With CHGNet 0.3.0 (machine-learned potential), we obtain for δ-WN (P6̄m2) (-1.5% biaxial strain in (112̄0), no Poisson relaxation) an energy relative to the unstrained cell of 9.926 meV/atom and a mean in-plane stress, positive in tension of -9.999 GPa.

Calculations on RuNiSi₂ (P2₁) (under uniaxial strain of +1.6% in the [001] direction, other dimensions fixed) with DFT (PBEsol) yield an energy relative to the unstrained cell of 3.157 meV/atom and a uniaxial stress, positive in tension of 5.400 GPa.

With PET-OMat-S (machine-learned potential), we obtain for ZnLa₄HgSe₈ (I4̄) ((001) biaxial strain, ε = +2%) an energy relative to the unstrained cell of 4.797 meV/atom and a mean in-plane stress, positive in tension of 1.197 GPa.

With DFT (PBEsol), we obtain for BaCaMg4As4 (P2/m) (-2.4% biaxial strain in the (001) plane) an energy relative to the unstrained cell of 9.743 meV/atom and a mean in-plane stress, positive in tension of -2.689 GPa.

With r2SCAN meta-GGA, we obtain for MgZnSiO₄ (C2/m) (under uniaxial strain of -3% in the [010] direction, other dimensions fixed) an energy relative to the unstrained cell of 6.549 meV/atom and a uniaxial stress, positive in tension of -6.664 GPa.

Calculations on LuNi₂ Laves phase (uniaxially strained by -1.6% along [001]) with PET-OMAD-S (machine-learned potential) yield an energy relative to the unstrained cell of 1.387 meV/atom and a uniaxial stress, positive in tension of -1.960 GPa.

With DFT (PBE), we obtain for TaNbAsP (Cm) (uniaxially strained by -1.2% along [010]) an energy relative to the unstrained cell of 1.487 meV/atom and a uniaxial stress, positive in tension of -2.496 GPa.

Calculations on cubic SrTiO₃ (uniaxially strained by +1.5% along [001]) with PET-OMat-S (machine-learned potential) yield an energy relative to the unstrained cell of 2.124 meV/atom and a uniaxial stress, positive in tension of 3.636 GPa.

With EAM (force field), we obtain for Fe₄CoPt₅ (P4/mmm) (uniaxially strained by -0.75% along [100]) an energy relative to the unstrained cell of 0.365 meV/atom and a uniaxial stress, positive in tension of -1.247 GPa.

With PET-OMat-S (machine-learned potential), we obtain for VWN₂ (Pmn2₁) ((001) biaxial strain, ε = +4.5%) an energy relative to the unstrained cell of 31.10 meV/atom and a mean in-plane stress, positive in tension of 9.862 GPa.

Calculations on 2H-SiC (P6₃mc) (uniaxially strained by -0.5% along [0001]) with non-SCC DFTB (tight binding) yield an energy relative to the unstrained cell of 0.425 meV/atom and a uniaxial stress, positive in tension of -2.609 GPa.

Calculations on GeSi₂N₄ (Cc) (uniaxially strained by -1.6% along [010]) with PET-MAD-S 1.6+D3(BJ) (machine-learned potential) yield an energy relative to the unstrained cell of 3.020 meV/atom and a uniaxial stress, positive in tension of -5.953 GPa.

With DFT (PBEsol), we obtain for Cd₂Al₃GaS₈ (C2) ((010) biaxial strain, ε = +1.5%) an energy relative to the unstrained cell of 1.235 meV/atom and a mean in-plane stress, positive in tension of 0.653 GPa.

With PET-OMat-S (machine-learned potential), we obtain for Fe3Co2Ni (Cmmm) (+3% uniaxial strain along [100]) an energy relative to the unstrained cell of 3.380 meV/atom and a uniaxial stress, positive in tension of 2.566 GPa.

Calculations on MgZnSc₄O₈ (F4̄3m) (uniaxially strained by -2.4% along [001]) with SevenNet-l3i5 (machine-learned potential) yield an energy relative to the unstrained cell of 2.987 meV/atom and a uniaxial stress, positive in tension of -3.181 GPa.

With PET-OMat-S (machine-learned potential), we obtain for Ta₂NbC₃ (Immm) (+1.8% [100]/[010] shear strain) an energy relative to the unstrained cell of 1.480 meV/atom and a shear stress of 2.417 GPa.

Calculations on SiSn (Pmma) (uniaxially strained by -2% along [010]) with GFN1-xTB (tight binding) yield an energy relative to the unstrained cell of 2.113 meV/atom and a uniaxial stress, positive in tension of -1.240 GPa.

With DFT (PBE), we obtain for Si₂GeSn (Pmm2) (+3% biaxial strain in (001), no Poisson relaxation) an energy relative to the unstrained cell of 19.00 meV/atom and a mean in-plane stress, positive in tension of 3.791 GPa.

With SevenNet-0 (machine-learned potential), we obtain for ScAlN₂ (Pna2₁) ((100) biaxial strain, ε = -2.25%) (remark: doubtful: it relaxed to a cell whose proportions differ from the given one's by over 8%) an energy relative to the unstrained cell of 8.370 meV/atom and a mean in-plane stress, positive in tension of -4.808 GPa.

Calculations on GeSi2O6 (C2) (+2.4% biaxial strain in the (001) plane) with DFT (PBEsol) yield an energy relative to the unstrained cell of 3.269 meV/atom and a mean in-plane stress, positive in tension of 1.642 GPa.

Calculations on tetragonal K2SnCl6 (P4/mnc) (+2.4% biaxial strain in the (001) plane) with PET-OMAD-S (machine-learned potential) yield an energy relative to the unstrained cell of 1.508 meV/atom and a mean in-plane stress, positive in tension of 0.343 GPa.

Calculations on TaWAs₂ (Pmm2) ((100) biaxial strain, ε = -2.4%) with PET-OMat-S (machine-learned potential) yield an energy relative to the unstrained cell of 21.08 meV/atom and a mean in-plane stress, positive in tension of -8.257 GPa.

Calculations on high-temperature LaIr₂Si₂ (uniaxially strained by +1% along [001]) with DFT (PBEsol) yield an energy relative to the unstrained cell of 0.866 meV/atom and a uniaxial stress, positive in tension of 1.791 GPa.

Calculations on Hg2SSe (P3m1) (-1% biaxial strain in the (0001) plane) with Stillinger-Weber (force field) yield an energy relative to the unstrained cell of 1.662 meV/atom and a mean in-plane stress, positive in tension of -1.008 GPa.